the reaction SiClOH* → SiOH* + Cl* on Si-terminated Mo5Si3(110) by optB88-vdW//rev-vdW-DF2 (remark: the same calculation in rev-vdW-DF2 missed its lab check) => activation energy (E<sub>a</sub>) relative to the adsorbed reactant state 0.76 eV
the gas-phase ion-pair formation e⁻ + IrS2 → IrS⁺ + S⁻ + e⁻ by B2GP-PLYP-D3(BJ)//ωB97X-D3(BJ) (remark: not checked against measurements) => minimum energy thermochemically required for the reaction at 0 K 11.05 eV